Simulation summary

Crystal, Symmetry, Method, Result
SmIr2Si2, #129, r2SCAN meta-GGA, optical absorption per unit volume of a small spherical particle in water between 400 and 700 nm 17 μm²/μm³; optical absorption per unit volume of a small spherical particle in water between 700 and 1350 nm 6.4 μm²/μm³
LaCo3Si2, #191, r2SCAN meta-GGA, worst-axis ρ0λ 38.6 ×10⁻¹⁶ Ω m²
ordered Zr1.5Ti0.5Bi, #71, r2SCAN meta-GGA, elastic modulus c44 9.5 GPa; elastic modulus c55 13.9 GPa; elastic modulus c66 95.9 GPa
Ni5(Se2O5)2(HSeO3)2Cl4, #15, r2SCAN+U, ⟨V_Bader⟩(Ni) 9.2 Å^3; ⟨V_Bader⟩(H) 1.8 Å^3; ⟨V_Bader⟩(Se) 16.5 Å^3; ⟨V_Bader⟩(Cl) 29.0 Å^3; ⟨V_Bader⟩(O) 14.2 Å^3
ScNiCu, Cmcm, r2SCAN meta-GGA, elastic modulus c11 190 GPa; elastic modulus c12 99.5 GPa; elastic modulus c13 115 GPa; elastic modulus c22 175 GPa; elastic modulus c23 86.5 GPa; elastic modulus c33 172 GPa
NiCrV4O12, #1, r2SCAN+U, effective density of states for holes at T = 300 K 1.2e+20 per cm³; energy separation to the next valence band of the same spin 1.46 eV; energy distance to the opposite-spin VBM 2.27 eV
Zr2Fe3Sn, #194, r2SCAN meta-GGA, unscreened Drude ħω_p 2.70 eV; lowest unscreened intraband plasma energy over electric-field directions 2.55 eV; ħω of the lowest plasmon 16.80 eV; plasmonic figure of merit −ε′/ε″ at 633 nm 0.16; fraction of incident sunlight absorbed by an opaque specimen 42 %; visible light transmittance of a 10 nm film 23 %
PH4At, #129, r2SCAN + spin-orbit coupling, valence-band spin splitting 0.00 meV; linear spin-splitting coefficient for holes 0.00 eV Å; conduction-band spin splitting 0.00 meV; linear spin-splitting coefficient of the conduction band 0.00 eV Å